Computed values

At the PBE0-D3(BJ)//ωB97X-D3(BJ) level, the gas-phase reaction WF6 + Si(OH)2(OSiH3)2 → W(OSi(OH)(OSiH3)2)F5 + HF (second reactant: a molecular model of a geminal silanol; surface modeled: silica) (remark: not checked against measurements) shows a ΔHr(T = 298 K) of -16.6 kJ mol⁻¹.
At the r²SCAN-D4//ωB97X-D3(BJ) level, the ligand redistribution Ga(CH3)3(g) + BCl3(g) → Ga(CH3)2Cl(g) + BCl2CH3(g) (remark: not checked against measurements) shows a ΔHr(T = 298 K) of -92.6 kJ mol⁻¹.
At the CCSD(T)//PBE0-D3(BJ) level, the gas-phase reaction WOI4 → WOI3 + I (remark: not checked against measurements) shows a ΔHr(T = 298 K) of 115.1 kJ mol⁻¹.
According to ωB97M-V//ωB97X-D3(BJ), the gas-phase reaction HfCpCl3 + SiH3NHSiH3 → Hf(N(SiH3)2)Cl3 + CpH (second reactant: a molecular model of an imide bridge; surface modeled: silicon nitride) (remark: not checked against measurements) has a ΔHr(T = 298 K) of 77.3 kJ mol⁻¹, a ΔG_rxn (100 °C, 1 bar) of 81.6 kJ mol⁻¹, a ΔG_rxn (200 °C, 1 bar) of 82.9 kJ mol⁻¹, a ΔG_rxn (300 °C, 1 bar) of 84.3 kJ mol⁻¹ and a ΔG_rxn (400 °C, 1 bar) of 85.7 kJ mol⁻¹.
According to CCSD(T)//PBE0-D3(BJ), the gas-phase reaction SiH3OCH(CH2N(CH3)2)(CH3) → SiH3OC(CH2)(CH3) + HN(CH3)2 (remark: not checked against measurements) has a ΔHr(T = 298 K) of 69.5 kJ mol⁻¹.
According to PW6B95-D3(BJ)//ωB97X-D3(BJ), the gas-phase oxygen transfer VOCl3 + CO → VCl3 + CO2 (remark: the same calculation in ωB97M-V missed its lab check on transition metals' reaction enthalpies) has a ΔHr(T = 298 K) of -58.9 kJ mol⁻¹.
At the r²SCAN-D4//PBE0-D3(BJ) level, the gas-phase reaction AlHI2 → AlHI + I (remark: not checked against measurements) shows a ΔHr(T = 298 K) of 326.3 kJ mol⁻¹.
According to ωB97M(2)//PBE0-D3(BJ), the gas-phase reaction Mo(PF3)6 → Mo(PF3)5 + PF3 (remark: the same calculation in ωB97M-V missed its lab check) has a ΔHr(T = 298 K) of 189.9 kJ mol⁻¹.